Simulation summary

With ωB97M-V//ωB97X-D3(BJ), we obtain for the gas-phase ligand exchange Ti(CH3)CpCl2 + Al(CH3)3 → Ti(CH3)2CpCl + Al(CH3)2Cl (remark: not checked against measurements) a reaction enthalpy at 298 K of 10.1 kJ/mol, a Gibbs energy of reaction at 100 °C and 1 bar of 6.1 kJ/mol, a Gibbs energy of reaction at 200 °C and 1 bar of 4.6 kJ/mol, a Gibbs energy of reaction at 300 °C and 1 bar of 3.0 kJ/mol and a Gibbs energy of reaction at 400 °C and 1 bar of 1.4 kJ/mol.
Calculations on the gas-phase ligand-exchange reaction InH2Cl + BH3 → InH3 + BH2Cl with PW6B95-D3(BJ)//ωB97X-D3(BJ) (remark: not checked against measurements) yield a reaction enthalpy at 298 K of 25.2 kJ/mol.
With CCSD(T)//PBE0-D3(BJ), we obtain for the gas-phase reaction CrCp2 + H2O → CrCp(OH) + CpH (remark: not checked against measurements; a ground state's spin is unsure; the program warned about an electronic state) a reaction enthalpy at 298 K of 123.1 kJ/mol.
With r²SCAN-D4//ωB97X-D3(BJ), we obtain for the gas-phase insertion RuCl4 + SiCl2 → Ru(SiCl3)Cl3 (remark: the same calculation in ωB97M-V missed its lab check on transition metals' reaction enthalpies; a ground state's spin is unsure) a reaction enthalpy at 298 K of -286.4 kJ/mol.